Simulation summary

second transition state of Y-O bond breaking during aqueous etching of Y2O3 with HF (modeled by the YF2(H2O)-OY(OH)2(H2O) cluster), 3 further explicit waters, etchant at 1 mol/L, a path on which the metal first binds the new group; at this point: 2 H transfers by B3LYP-D4/C-PCM => Y-O distance (bond to the leaving group) 2.535 Å, magnitude of the imaginary frequency 867 cm-1
anatase cell of 8 TiO2 units with 1 Y and 1 Sb occupying Ti positions, most stable arrangement identified, cell fully relaxed at 0 GPa by PBEsol (remark: the same calculation in r2SCAN+rVV10 missed its lab check; these methods wrongly put other TiO2 phases below rutile) => energy relative to the rutile phase -18.7 meV per formula unit
aqueous reaction HOOCCOOH + Zn(OH)(OIn(OH)2(H2O))(H2O)2 → Zn(OH)(OC(O)(C(O)(OH)))(H2O)2 + In(OH)3(H2O), solutes in molecular (undissociated) form, 1 M in pure water, implicit solvation only by r2SCAN-D4/SMD//B3LYP-D4 (remark: checked against only a few measurements) => Gibbs energy of reaction at 25 °C -7.5 kJ/mol
α-bismuth telluride, C_i by HSE06 (remark: a lower state may be missing; this method missed its lab check) => lowest stable charge -2 e
C at the Σ13 (510)[001] STGB in fcc Cu, most compressed Cu substitutional site, solute coverage 1/0.98 nm⁻² by r2SCAN (remark: this method missed its lab check) => segregation energy from an interstitial site in bulk Cu (negative if bound) -0.32 eV
aqueous oxidation of the Si-Si bond of SiH(OH)-SiH2 in the ring SiH(OH)(SiH2)3 (a cluster model of amorphous silicon) by peracetic acid, with 3 extra water molecules treated explicitly, 1 mol L⁻¹ etchant, oxidation via a multistep mechanism by B3LYP-D4/C-PCM (remark: this method missed its lab check) => Gibbs energy rise at 25 °C (between the two points that set ωB97M-V's barrier) 65.9 kJ/mol
O2* → 2 O* on O-precovered Rh(111) (11.9 O/nm²), surface cell area 1.01 nm² by harmonic transition-state theory on r2SCAN+rVV10//rev-vdW-DF2 (remark: the same calculation in rev-vdW-DF2 missed its lab check on clean surfaces' barriers; the slab's lower magnetic state isn't used) => log10 of the forward rate constant in s⁻¹ (200 °C) 7.9, log10 of the forward rate constant in s⁻¹ (300 °C) 8.8, log10 of the forward rate constant in s⁻¹ (400 °C) 9.4, log10 of the backward rate constant in s⁻¹ (300 °C, per site at unit coverages) -6.4
amorphous oxide with a metal composition of In:Ga:Zn = 2:1:1, Ga atom (bonded to 4 O; 3.65 Å from the defect) at interstitial H (charge -1; as a hydroxyl; nearest metals In at 2.8 Å, In at 2.8 Å, In at 2.9 Å, In at 3.0 Å and In at 3.1 Å) by r2SCAN (remark: such values missed their lab check; a learned potential made the glass; it may ionize in a larger cell; metals trap two of the electrons, and in HSE06 such forms are almost never as stable as charge +1; includes a lasting rearrangement of the glass) => quadrupole coupling C_Q of ⁷¹Ga -11.9 MHz, field-gradient asymmetry η 0.51